{"formula": "GaAl3N2P2", "sg": "P3m1", "case": "(11-20) surface plane, slab thickness = 8.7 Å", "xc": "r2SCAN+rVV10", "IP [eV]": 5.30}
{"formula": "CoSe", "sg": "P-3m1", "xc": "r2SCAN meta-GGA", "electronic DOS in a window of about ±0.4 eV centered on the Fermi energy [states/eV per atom]": 0.930}